ωB97X-D3(BJ) run on gas-phase protolysis Ni(dmap)2 + CH3OH → Ni(CH3O)(dmap) + Hdmap, Hdmap: 1-dimethylamino-2-propanol, dmap: 1-dimethylamino-2-propoxide finished: Ni-O distance (new bond in the first product) = 1.79 Å, Ni-O Mayer bond order (new bond in the first product) = 0.89, Hirshfeld charge on the Ni in the first product = 0.37 e, H-O distance (new bond in the second product) = 0.97 Å, H-O Mayer bond order (new bond in the second product) = 0.96